Computed values

PET-OMAD-S (machine-learned potential) predicts that triclinic CuAg3Ge2S6 (P1) has an E_f of -0.25 eV atom⁻¹.
r2SCAN meta-GGA gives a rhombohedral CuInO3(11-20) slab (R3m) (8.5 Å film) (remark: doubtful: the cells may differ in a second way, such as a distortion that only some of them made, so their differences needn't come from the stated change) an ionization potential of 6.02 eV.
DFT (PBEsol) predicts that Fr3OI (P63/mmc) has a Voigt–Reuss–Hill shear modulus of 5.68 GPa, a modulus of elasticity (Hill average) of 14.57 GPa, a stiffness matrix element C11 of 21.12 GPa, a stiffness matrix element C12 of 7.00 GPa and a stiffness matrix element C13 of 3.72 GPa.
MACE-MPA-0 (machine-learned potential) gives a neutral vacant Se site (VSe) in tetragonal Cd4SSeTe2 (P-4m2) (32-atom cell, from the pure elements) a defect formation energy of 2.37 eV.
r2SCAN+SOC gives S substituting for Se (site 2 of 2) in Y8CuSe7 (I4/mmm) (1 in 14) a DOS near EF (about ±0.4 eV) of 0.427 states/eV per atom.
DFT (PBEsol) gives hexagonal CsY2TlSe4 (P-6m2) a lowest optical phonon frequency at Γ (imaginary shown as negative) of 37.47 cm^-1, a relative permittivity εr (electronic contribution, averaged over directions) of 7.003, an isotropically averaged refractive index n(λ → ∞) of 2.646 and a birefringence (ne − no) of -0.089.
r2SCAN0 gives Sn on the Bi site (SnBi) in hexagonal K4Na2AsBi (P-6m2) (1 in 4) a maximum site-projected spin moment of 0.521 μB.
HSEsol gives a monoclinic InAl3AsSb3(010) slab (Cm) (10.8 Å film) an ionization potential of 5.29 eV.
HISS predicts that a neutral B interstitial in ZrIrGa2 (Cmcm) (32-atom cell) has a DOS near EF (about ±0.4 eV) of 0.273 states/eV per atom.
r2SCAN meta-GGA gives a rhombohedral In5P3As2(11-20) slab (R-3m) (7.8 Å film) a surface energy of 0.61 J m⁻².
DFT-LDA predicts that a neutral Zr-on-Y antisite defect (ZrY) in hexagonal Mg6Y2Zr (P6/mmm) (27-atom cell) has a DOS near EF (about ±0.4 eV) of 0.817 states/eV per atom.
AM05 gives Sr8Cu7Pd (P-6m2) (far pair) (remark: doubtful: it includes the strain energy of another functional's geometry) a pair interaction energy (negative = attractive) of 0.075 eV.
r2SCAN meta-GGA predicts that neutral interstitial Sn (Sn_i) in monoclinic CaIn2SnTe4 (P2/m) (32-atom cell, from the pure elements) has a defect formation energy of 1.20 eV.
HISS predicts that the (001) surface of BaTiO3 (P21/m) (6.3 Å film) has a calculated band-gap energy of 5.83 eV. Experimentally, BaTiO3 (P4mm) has a band gap of 3.3 eV (n-type).
DFT (PBEsol) predicts that the (100) surface of Pt2GeSn (Pmmn) (11.9 Å film) has a calculated band-gap energy of 0.00 eV.
HSE06 hybrid DFT gives the (110) surface of Mg2SSe (I-42d) (10.2 Å film) an average nearest-neighbour interatomic distance of 2.437 Å, a film thickness measured between the outermost atomic centers of 8.511 Å and a smallest interatomic separation of 2.354 Å.
DFT (PBEsol) gives a neutral vacant Co site (VCo) in tetragonal Co2AuSe4 (I41/amd) (28-atom cell, from the pure elements) a defect formation energy of 2.11 eV.
DFT-LDA predicts that a rhombohedral Ti2Mo3(11-20) slab (R-3m) (13.2 Å film) has an electron work function of 4.97 eV.
r2SCAN meta-GGA predicts that the (010) surface of Be2CdSe3 (Fdd2) (11.6 Å film) has an ionization potential of 5.95 eV.
BEEF-vdW gives a neutral vacant Ge site (VGe) in monoclinic WGeAs (C2/m) (36-atom cell) (remark: doubtful: the moment doesn't fit the electron count, so bands are partly filled on this k-mesh) a calculated E_LUMO − E_HOMO of 0.000 eV.
DFT-LDA gives a rhombohedral Ba2N(10-11) slab (R-3m) (10.1 Å film) an electron work function of 2.21 eV.
PET-OMAD-S (machine-learned potential) predicts that PtPd5 (P-6m2) has a Voigt–Reuss–Hill shear modulus of 39.62 GPa, a modulus of elasticity (Hill average) of 111.8 GPa, a stiffness matrix element C11 of 283.7 GPa, a stiffness matrix element C12 of 208.5 GPa, a stiffness matrix element C13 of 151.7 GPa and a stiffness matrix element C33 of 296.2 GPa.
r2SCAN meta-GGA gives a tetragonal Be4CdTe5(100) slab (I-4m2) (8.1 Å film) a surface energy of 0.36 J m⁻².
r2SCAN meta-GGA gives B on the C site (BC) in hexagonal Ti4ZnGeC2 (P-6m2) (1 in 8) a unit cell dimension a of 3.077 Å, a c-axis lattice parameter of 13.29 Å, an average nearest-neighbor distance at the 6-coordinate dopant site of 2.156 Å and a relative change in volume per atom of 0.909 %.